| formula | space group | system | method | remark | result | lab value |
|---|---|---|---|---|---|---|
| lime (calcium oxide) | - | Nᵢ defect | the study of a defect (r2SCAN, against HSE06's band edges) | - | defect's formation energy in mid-gap, under the growth that favours it 5.70 eV; interstitial's formation energy in mid-gap, from its element 4.67 eV | - |
| Y2Zn5Si | P21/m | (001) surface | r2SCAN+rVV10 | - | surface energy 1.33 J/m² | - |
| NiTm₆Te₂ | P-62m, no. 189 | - | DFT-r2SCAN | 4f moments left out; the magnetic order is undecided | magnetic moment 0.19 μB per atom | - |
| stannite SnHgCu₂Se₄ | - | - | DFT-HSE06 | - | calculated band gap 0.30 eV | band gap 0.17 eV (tetragonal) |
| Cd2Ge2AsP3 | C2 | start: r²SCAN | G0W0@r2SCAN | - | least direct gap by G0W0 from r2SCAN 1.33 eV; excess of the least direct gap over the band gap by G0W0 from r2SCAN 0.00 eV | - |
| magnesium indium oxide (MgIn₂O₄) | P4₁22, no. 91 | - | DFT-r2SCAN | - | volume 12.5 Å³ per atom | - |
| ScSe₃ | Cmcm, no. 63 | - | r2SCAN+D4 | - | density 5.54 g/cm³; energy above competing phases 94 meV/atom; states at Fermi level 0.16 per eV per atom | - |
| wolframite nickel tungstate | - | (010)-oriented surface | r2SCAN+U | - | surface energy 0.78 J/m² | - |
| ilmenite-type lithium tantalate | - | - | r2SCAN+U | - | density 7.01 g/cm³ | LiTaO3 (R3c): density 7450 kg/m³ (single crystal, trigonal 3m) |
| Ni₂Nb | Fd-3m, no. 227 | - | DFT-r2SCAN | - | formation energy -0.20 eV per atom | - |
| OsSbTe | P2₁/c, no. 14 | neutral V_Te defect, at the Te-rich extreme | r2SCAN+rVV10 | - | formation energy 4.85 eV | - |
| Pd₂CaAs₂ | I4/mmm, no. 139 | (103)-oriented surface | RPBE | - | adsorption energy of H by RPBE 0.37 eV; adsorption energy of O by RPBE -0.04 eV; adsorption energy of H less that of O by RPBE 0.41 eV | - |
| Pt₂Ge₃ | Pnma, no. 62 | (210)-oriented surface, slab: large | DFT-r2SCAN | - | adsorption energy of O by r2SCAN 0.09 eV; adsorption energy of CO by r2SCAN -1.10 eV; adsorption energy of O less that of CO by r2SCAN 1.198 eV | - |
| cubic double perovskite strontium magnesium tungstate | - | - | DFT-HSE06 | - | calculated band gap 4.32 eV | Sr2MgWO6 (I4/m): optical gap 3.6 eV (onset of absorption, approximate) |
| Be5Te3Se2 | C2 | - | DFT-HSE06 | - | calculated least direct gap 3.24 eV | - |
| W₈Nb₂Ta | C2/m, no. 12 | - | DFT-r2SCAN | - | volume 16.4 Å³ per atom | - |